First-principles data

Task: estimate the LAK on r2SCAN geometries result for an O atom (bonded to 1 In and 2 Zn; to 2 In and 2 Zn without the defect; 2.52 Å from the defect) at an O vacancy holding one H (charge -1; as H on metal; the missing O was bonded to 1 In, 1 Ga and 2 Zn; nearest metals Ga at 1.9 Å, In at 2.2 Å, Zn at 2.2 Å, Zn at 2.7 Å and Zn at 3.6 Å) in amorphous InGaZnO4 (cooled at 270 K/ps) (remark: such values missed their lab check; a learned potential made the glass; it may ionize in a larger cell; metals trap two of the electrons, and in HSE06 such forms are almost never as stable as charge +1).
Answer: oxygen-17 quadrupolar coupling C_Q 3.59 MHz